Calculations on an In atom (with a share of the trapped electrons; neighbours O at 2.14, 2.22, 2.23, 2.25 and 2.42 Å; nearest metal Ga at 2.64 Å; 2.36 Å from the defect) at an O vacancy holding one H (charge -1; as H on metal; the missing O was bonded to 3 In and 1 Ga; nearest metals Ga at 1.5 Å, In at 2.4 Å, In at 2.4 Å, In at 2.5 Å and Ga at 3.6 Å) in In-Ga-O in the amorphous phase (In:Ga at. ratio 1:1) with r2SCAN (remark: not checked against measurements; a learned potential made the glass; it may ionize in a larger cell; metals trap two of the electrons, and in HSE06 such forms are almost never as stable as charge +1; without the cell's charged background, about 0.2 eV higher per unit of positive charge; with the core hole its sign may differ) yield an initial-state In 1s binding-energy shift (relative to its element's mean in the defect-free film) of 0.03 eV and an initial-state In 1s binding-energy shift (relative to the same atom without the defect) of -0.20 eV.
With r2SCAN molecular dynamics, we obtain for the recoil ejection of HCl from the surface of initially bare amorphous HfO2, then modified (added HCl: 10.0 per nm²) (kick along the outward normal to the group HCl as a whole, which has no covalent bonds to the surface and whose Cl lies 1.31 Å below the highest atom, 1.19 nm² cell at 0 K, one trajectory after a recoil of 0.4014 eV) (remark: may be off, as the trajectory didn't conserve energy well; a learned potential made the glass) a magnetic moment within the HCl's atomic spheres (at 355.3 fs) of 0.00 μB and a magnetic moment within the HCl's atomic spheres (at 434.8 fs) of 0.00 μB.
With r2SCAN-D4/SMD//B3LYP-D4 with 12 explicit outer waters, we obtain for the aqueous equilibrium [Ru(H2O)6]³⁺ + C6H18N4 ⇌ [Ru(C6H18N4)(H2O)2]³⁺ + 4 H2O (ligand, in any protonation state: triethylenetetramine) (remark: the same calculation in ωB97M-V/SMD missed its lab check; the method's mean absolute error on like measurements is 2.9 log units) a log10 of the binding constant at 25 °C of 37.6.
Calculations on a surface Al atom (bonded to 3 N, and to F of the adsorbate; 0.1 Å above the adsorbate-free surface's top heavy atom; one of 3 alike) beside reacted hexafluorobutadiene (split into 3 × F (on Al) and C4F3 (on Al and N)) on clean AlN(10-10) (at a coverage of 1.08/nm²) with r2SCAN ΔSCF on r2SCAN+rVV10 geometries (remark: its lab check passed, but had no case like this; other products may be lower) yield a core-level Al 2p3/2 binding-energy shift (relative to the substrate's own line) of 0.54 eV, an initial-state part of the Al 2p3/2 shift (relative to the substrate's own line) of 0.07 eV and a final-state (screening) part of the Al 2p3/2 shift (relative to the substrate's own line) of 0.47 eV.